Calculations on Ru(acac)3 adsorbed on Al-terminated RuAl(100) precovered with 2.5 CH3 per nm² (1.61 nm² cell, acac: acetylacetonate) with RPBE//rev-vdW-DF2 (remark: the same calculation in rev-vdW-DF2 missed its lab check on clean surfaces) yield an adsorption energy (negative if bound) of -0.64 eV and a change in adsorption energy from the clean surface (positive if weaker) of 0.22 eV.
Calculations on an O atom (bonded to 1 In and 2 Ga; 3.99 Å from the defect) at interstitial H (charge -1; as a hydroxyl; nearest metals Ga at 2.5 Å, In at 2.7 Å, Ga at 3.1 Å, In at 3.2 Å and Ga at 3.2 Å) in amorphous InGaO_x (In/Ga = 1/2) with LAK on r2SCAN geometries (remark: such values missed their lab check; a learned potential made the glass; the structure isn't a minimum in HSE06; metals trap two of the electrons, and in HSE06 such forms are almost never as stable as charge +1; includes a lasting rearrangement of the glass) yield a quadrupole coupling C_Q of ¹⁷O of 5.43 MHz.
With HSE06 ΔSCF on r2SCAN+rVV10 geometries, we obtain for a surface O atom (bonded to Ga and In, and to Zr of the adsorbate; 0.4 Å below the adsorbate-free surface's top heavy atom) beside the adsorbed product of the step O-Zr(C5H5)(NMe2)2* + H2O → O-Zr(C5H5)(NMe2)(OH)* + HNMe2 (earlier: ZrCp(NMe2)3 binds at O-H and loses NMe2 as HNMe2) on amorphous InGaZnO4 surface at a coverage of 6.9 OH per nm² (adsorbed at a surface density of 0.86 × 10¹⁴ per cm²) (remark: its lab check passed, but had no case like this; one small patch, and a learned potential made the glass; the surface is metastable, as it has a lower form; the product may have lower forms) a core-level O 1s binding energy (from the vacuum level of the adsorbate-free surface, calibrated to one measured line) of 534.79 eV and a core-level O 1s binding-energy shift (relative to the substrate's own line) of 0.25 eV.
Calculations on a subsurface O interstitial in CoSi(100) (Co/Si termination) (oxygen overlayer of 10.3 atoms/nm² (8 per cell), most loosely bound atom at its most stable interstitial site within a depth of 2.15 Å, others left adsorbed) with rev-vdW-DF2 yield a largest displacement of a host atom (in the cell, from all its O atoms together) of 1.04 Å and a strain energy of the host lattice (in the cell, from all its O atoms together) of 3.75 eV.
With r2SCAN+rVV10, we obtain for a free-standing (111) film of 6 cation layers cut from polar orthorhombic (Pca21) ZrO2 (polar axis c, with 1 × (OH⁻ added on the positive face and H⁺ added on the negative face), doped with 2 N for O and 1 O vacancy per 46 Å² cell, dopants in the outermost cation layer at the polarization's positive face) (remark: not checked against measurements; includes a lasting rearrangement of the host; sensitive to the arrangement of H) a change on doping in the vacuum-level step (polarization's positive face minus polarization's negative face) of -0.23 eV.
With HSE06 ΔSCF, we obtain for a Si atom (bonded to 3 O at 1.59 to 1.90 Å and 1 Si at 2.35 Å; bonded to the added O; at the Si0.75Ge0.25/SiO2 interface at the channel's upper face) at a Si dangling bond (backed by one Ge, one O and one Si) with added O (charge +1; 0.2 Å into the Si0.75Ge0.25 from the Si0.75Ge0.25/SiO2 interface at the channel's upper face) in a stack of HfO2/SiO2 dielectric stack on the (001) surface of Si0.75Ge0.25 constrained in plane to the Si lattice constant (remark: atoms' shifts narrowly missed their lab check; one small model of the interface; the alloy is an ordered stand-in; the defect has rebonded away from its first site; the frozen core made Si's shifts 12% too large in test molecules) a core-level Si 2p binding-energy shift (relative to the mean line inside the Si0.75Ge0.25 without the defect) of 3.08 eV.
Calculations on nitrogen substituting for oxygen in amorphous gallium zinc oxide with Ga:Zn = 1:1 (avg. of 7 sites, 2 Ga + 1 Zn around the substituted O position) with DFT-HSE06 (remark: a learned potential made the glass; not checked against measurements, and a related check on crystals missed) yield a reaction energy of filling the O vacancy (negative if favourable) (from ½N2, charge 0 when empty and -1 when filled, Fermi level at the conduction band minimum) of -0.41 eV and a reaction energy of filling the O vacancy (negative if favourable) (from ½N2, charge +2 when empty and -1 when filled, Fermi level at the conduction band minimum) of -1.71 eV.
Calculations on a Ge_Mo center in hexagonal MoTe2 with DFT-HSE06 (remark: a charge may not be stable) yield a transition level above valence band (-1/-2) of 1.11 eV and a transition level below conduction band (-1/-2) of 0.10 eV.
Calculations on the reaction Zr(THF)* + 4 F* → ZrF4(THF)(g) at the added Zr atom (originally bonded to 6 F) on β-ZrF4(100) with one added ZrF4 unit (1.54 nm² cell) with HSE06-D3(BJ)//r2SCAN+rVV10 (remark: not checked against measurements) yield a desorption energy of the etch product of 2.17 eV.
Calculations on a Ti_Hf-N_i pair in m-HfO2 (spin magnetic moments of 0 and 1 μB in charge states +3 and +2, respectively, metastable in charge state +2) with DD-r2SCAN + one-dimensional multiphonon theory with HSE06 coupling (remark: it has rearranged away from the named sites; other routes probably dominate; depends on where the coupling is taken; such values missed their lab check badly, and real capture can be far faster) yield a direct multiphonon capture cross-section at 300 K (electron capture at charge +3) of 9.3e-23 cm².
Calculations on free-standing 2H-WS2 monolayer with an adsorbed Ca atom with DFT-HSE06 (remark: the spin is unsure; a carrier spreads over the cell; such sites, shapes and spins missed their lab check) yield a net spin moment (charge 0) of 2 μB.
Calculations on an O atom (bonded to 1 In and 2 Ga; 3.42 Å from the defect) at interstitial H (charge -1; as H on metal; nearest metals Ga at 1.5 Å, In at 2.3 Å, Ga at 2.3 Å, Ga at 3.5 Å and Ga at 3.5 Å) in amorphous InGaO_x (In/Ga = 1/5) with DFT-r2SCAN (remark: such values missed their lab check; a learned potential made the glass; usually not the lowest form at this charge; includes a lasting rearrangement of the glass) yield a quadrupole coupling C_Q of ¹⁷O of 5.43 MHz and a field-gradient asymmetry η of 0.60.
Calculations on rock-salt SrO with 1 Ba for Sr in 16 formula units (stress-free, space group Im-3m, pseudocubic axes a ≤ b ≤ c, single domain at 0 K and fixed strain) with DFT-PBEsol (remark: not checked against measurements) yield a permittivity between fields of ±1 MV/cm (along c) of 21.6, a polarization induced by 1 MV/cm (along c) of 1.83 μC/cm² and an energy density stored at 1 MV/cm (along c) of 0.92 J/cm³.
Calculations on Cd1 Te1 [F-43m, cubic] (under uniaxial strain perpendicular to (111), in-plane lattice parameters fixed) with DFT-r2SCAN yield a volume change (at 15% tensile strain) of 15.0 % and a volume change (at 18% tensile strain) of 18.0 %.
With PBEsol + Landauer transport, we obtain for Mg on the Ti sublattice at the (131) twin in C54 TiSi2 (1.37 solute atoms nm⁻², cell setting with a shortest and c longest) (remark: the same calculation in r2SCAN missed its lab check on pure metals' clean boundaries; may not be converged) a specific resistance added to the clean boundary's of 0.050 fΩ m², a specific resistance of 1.97 fΩ m², a mean electron reflection probability of 55.1 % and a Landauer conductance per area of 0.2799 ×10¹⁵ S/m².
With DFT-r2SCAN, we obtain for K_i in amorphous Ru50Zr50 (seeded in the largest open-volume sites and relaxed, site-averaged) (remark: a learned potential made the glass) a Bader charge of K (at rest) of 0.50 e, a Bader volume of K (at rest) of 15.4 Å³, a magnetic moment of K (at rest) of 0 μB and a distance from K to its nearest atom (at rest) of 2.85 Å.